Computed values

Within HSE, the Hf_Cu defect in chalcopyrite CuBSe₂ (1 in 8) (remark: doubtful: the moment doesn't fit the electron count, so bands are partly filled on this k-mesh) is found to have a calculated widest DOS gap near the Fermi level EF of 1.351 eV, a calculated ε(lowest unoccupied) − ε(highest occupied) of 0.000 eV, a net μ_spin per cell of 1.25 Bohr magnetons and a highest spin magnetic moment among all atomic sites of 0.663 Bohr magnetons. The Sn_As defect (site 1 of 5) in monoclinic In₄Al₃P₂As₅ in Cm (1 in 15) was studied in vdW-DF3-opt2, where its calculated widest DOS gap near the Fermi level EF equals 0.248 eV and its calculated ε(lowest unoccupied) − ε(highest occupied) equals 0.000 eV.